Compound  Space group  Theory  Bulk modulus B$_0$ [GPa]
Ba$_4$AsP  P4/mmm, no. 123  MACE-MPA-0 (machine-learned potential)  28